First-principles data

MgGa2As2Te2S2 in P-3m1 by r2SCAN with spin-orbit coupling → signed inversion gap at the r2SCAN level (positive if normal, negative if inverted) -0.13 eV
AgCdHg2LiTe4 in P-42m, no. 111 by r2SCAN with spin-orbit coupling → signed inversion gap at the r2SCAN level (positive if normal, negative if inverted) -0.02 eV
NiPb4S4 in P-43m, no. 215 by r2SCAN with spin-orbit coupling → signed inversion gap at the r2SCAN level (positive if normal, negative if inverted) 0.71 eV
InGe2Te in P-3m1 by r2SCAN with spin-orbit coupling → signed inversion gap at the r2SCAN level (positive if normal, negative if inverted) 0.22 eV
AlLiN4Ti2 in P2/m, no. 10 by r2SCAN with spin-orbit coupling → signed inversion gap at the r2SCAN level (positive if normal, negative if inverted) 0.15 eV
CdHg3Te4 in P-43m, no. 215 by r2SCAN with spin-orbit coupling → signed inversion gap at the r2SCAN level (positive if normal, negative if inverted) -0.31 eV
Ti2SeS3 in C2/m by r2SCAN with spin-orbit coupling → signed inversion gap at the r2SCAN level (positive if normal, negative if inverted) -0.21 eV
metacinnabar (HgS) by r2SCAN with spin-orbit coupling → signed inversion gap at the r2SCAN level (positive if normal, negative if inverted) -0.27 eV